wurtzite gallium nitride, B_Ga–Li_Ga center, μ_tot(q = +1) = 1 μB, μ_tot(q = 0) = 0 μB, q = +1 in a metastable atomic configuration
functional: r2SCAN
remark: the same atoms are lower as another defect; the spin is unsure; one charge would lose its carrier to a band; from an extrapolated curve; such barriers missed their lab check, and real ones can be far lower
Marcus barrier height for hole trapping at the defect with charge 0: 0.10 eV